Calculated properties

Formula & Symmetry & System & Functional & Result \\
\hline
BaGeS3 & P21/c, no. 14 & - & r²SCAN+rVV10 & calculated energy band gap 2.73 eV \\
TaNb6Ga & Pm-3, no. 200 & (312) slab & DFT (r2SCAN) & vacuum work function 3.88 eV \\
Y7Cu16IrO32 & C2, no. 5 & - & r²SCAN+U & shear modulus μ 67 GPa; modulus of elasticity 177 GPa \\
NaAg7Cr8Zr8S32 & Fmm2, no. 42 & - & hybrid DFT (HSE06) & calculated energy band gap 1.49 eV \\